Calculated properties

Calculations on gaseous BeH2 (name: beryllium dihydride) with binary-encounter-Bethe (BEB) theory on G0W0 levels//ωB97X-D3(BJ) (remark: not checked against measurements) yield a σ_ion (total, electron impact, 200 eV) of 1.97 Å², a σ_ion (total, electron impact, 500 eV) of 1.09 Å² and a σ_ion (total, electron impact, 1000 eV) of 0.645 Å². Calculations on Li on Al's site next to interstitial H in wurtzite AlN in P63mc (charge 0, spin 1/2, about Cs symmetry, nucleus: Al with 4 N at 1.87 to 1.89 Å, 1.89 Å from the atom with the most spin, mean of 2 alike) with DFT-HSE06 (remark: the isotropic part lacks core polarization) yield a ²⁷Al isotropic hyperfine coupling constant of -28.0 MHz and an axial part b of the aluminum-27 hyperfine interaction (A∥ = A_iso + 2b) of 1.05 MHz. With r2SCAN+rVV10 on r2SCAN geometries, we obtain for an additional iridium atom in an amorphous SiOCN matrix containing 11% hydrogen (mean over the most stable site of each cell) (remark: not checked against measurements; the glass is a bond-switching model; inside a band) a trap level E_t − E_v (2+/+) of -0.25 eV. With r2SCAN+rVV10, we obtain for the reaction Si-O + HCl → Si-Cl + H-O of one molecule with one Si-O bond in a-SiOₓ (x = 1.75, Si40O70 model) (attack on Si bonded to 4 O, cleaving one typical 1.62 Å bond to O that bridges 2 Si at 127°) (remark: this method missed its lab check on reaction energies; the glass is a bond-switching model) a ΔE_rxn (vs. free molecule + empty glass, negative = favourable) of 1.15 eV.